Computed values

compound, symmetry, case, method, remark, ⁵¹V quadrupolar coupling constant [MHz]
diamond cubic Si, Fd-3m, "interstitial vanadium (V, which isn't a vacancy), charge +1, spin 2, about D2d symmetry, nucleus: V with 10 Si at 2.47 to 2.75 Å, part of the defect and with the most spin", DD-PBE0 on HSE06 geometries, not checked against measurements; the ground state is unsure, -3.61